DFT results

AM05 run on Zr8Co2NiPd intermetallic [P422] finished: formation energy = -0.34 eV/atom
DFT-HSE06 run on BaPt2Zn2 [I4/mmm] finished: formation energy = -0.71 eV/atom
PET-OMat-S (machine-learned potential) run on Al2In4MgSr4Zn [P1] finished: formation energy = -0.35 eV/atom
vdW-DF-C09 run on AlAs2In2P [P3m1] (remark: doubtful: it includes the strain energy of another functional's geometry) finished: formation energy = -0.26 eV/atom
DFT-r2SCAN run on Ga3In2As4Sb [R3m] finished: formation energy = -0.32 eV/atom
DFT-HSE06 run on ordered InP0.5Sb0.5 [Cm] finished: formation energy = -0.24 eV/atom
PBEsol+D3(BJ) run on Hg2SnSiAs4 [I-4] finished: formation energy = 0.02 eV/atom
DFT-r2SCAN run on cesium indium bromide CsInBr2 [C2/c] finished: formation energy = -1.47 eV/atom
SCAN+rVV10 run on potassium lithium zirconium fluoride KLiZrF6 [P312] finished: formation energy = -3.70 eV/atom
AM05 run on Rh2FeAl intermetallic [P4/mmm] (remark: doubtful: it includes the strain energy of another functional's geometry) finished: formation energy = -0.54 eV/atom
vdW-DF-cx run on BaLa2Ir intermetallic [R3m] finished: formation energy = -0.33 eV/atom
r²SCAN+SOC run on Hf3TiRh2 [P4mm] finished: formation energy = -0.64 eV/atom
DFT-HSE06 run on barium hafnium oxide Ba3Hf2O7 [I4/mmm] finished: formation energy = -3.33 eV/atom
DFT-r2SCAN run on cesium rubidium lead iodide CsRbPb2I6 [Pmn21] finished: formation energy = -1.34 eV/atom
MACE-MPA-0 (machine-learned potential) run on AuAl6Si2 [P-62m] finished: formation energy = -0.04 eV/atom
AM05 run on RuGa2Al6 intermetallic [P-62m] finished: formation energy = -0.21 eV/atom
PET-OMAD-S (machine-learned potential) run on Al3Pb intermetallic [Pm-3m] finished: formation energy = 0.28 eV/atom
DFT-PBEsol run on strontium lead copper antimonide SrPbCu2Sb2 [P-3m1] finished: formation energy = -0.31 eV/atom
DFT (LDA) run on As2MgO6 [P-31m] finished: formation energy = -1.97 eV/atom
r²SCAN-L run on OsPdBi intermetallic [F-43m] finished: formation energy = 0.76 eV/atom
DFT-PBEsol run on MgYPdCu intermetallic [F-43m] finished: formation energy = -0.47 eV/atom
r²SCAN-L run on tin lead gold iodide SnPbAuI7 [P1] finished: formation energy = -0.58 eV/atom
r²SCAN+D3(BJ) run on SSiTe [Ima2] finished: formation energy = -0.41 eV/atom
PBEsol+D3(BJ) run on magnesium cadmium zinc telluride Mg2CdZn2Te5 [I-4m2] (remark: doubtful: it includes the strain energy of another functional's geometry) finished: formation energy = -0.45 eV/atom